DFT results

## La2MgSi3O10 in P-1
DFT-r2SCAN results
remark: without LO-TO splitting
highest-frequency Γ mode without LO–TO splitting: 965 cm-1